| crystal | system | theory | lowest of the three vibrational frequencies of N (host atoms fixed) [1/cm] | vibrational wavenumber of N in the frozen host (intermediate mode of three) [1/cm] | N local vibrational mode (LVM) frequency, highest of three, host frozen [1/cm] |
|---|---|---|---|---|---|
| N adatom on Rh(111) | most favorable site, 1.8 N atoms nm⁻² | rev-vdW-DF2 | 468 | 471 | 525 |